clean (111) surface of copper, surface Cu atom (bonded to 9 Cu, and to Mo of the adsorbate; level with the adsorbate-free surface's top heavy atom) beside the adsorbed product of the step MoO2Cl2 → MoO2Cl* + Cl*, coverage 1.14 per nm² / RPBE ΔSCF on r2SCAN+rVV10 geometries (remark: its lab check passed, but had no case like this; the product may have lower forms) / Cu 2p3/2 core-electron binding energy (CEBE) from EF on a scale anchored to one measured line: 933.01 eV / Cu 2p3/2 core-level shift with respect to the substrate line: 0.20 eV